Calculated properties

vanadium nickel silicide VNiSi (space group F-43m) by MACE-MPA-0 (machine-learned potential) -> bulk modulus 168 GPa
Rb2Pd3Te4 (space group Fddd) by PET-MAD-S 1.6 (machine-learned potential) -> bulk modulus 16 GPa
FeSbI (space group Pmn21) by PBEsol+U -> bulk modulus 72 GPa
yttrium calcium selenide Y2CaSe4 (space group Fd-3m) by MACE-MPA-0 (machine-learned potential) -> bulk modulus 43 GPa